Calculated properties

Task: estimate the HSE06 result for P substituting for Te in BaLaTe2 (R-3m) (1 in 14).
Answer: energy of substitution 0.37 eV

Q: What does rVV10 give for ordered Sb2S1.5Te1.5 (P2/m)?
A: The V/N is 29.7 Å3/atom.

Q: What does OFR2 give for a gallium atom occupying a zinc lattice site in ZnIr2Te4 (I41/amd) (1 of 4 replaced) (remark: doubtful: it includes the strain energy of another functional's geometry)?
A: The energy of substitution is 0.62 eV.

Task: estimate the LDA result for RbAgS3 (C2/c) (remark: doubtful).
Answer: hole effective mass (harmonic mean over directions) 1.060 m₀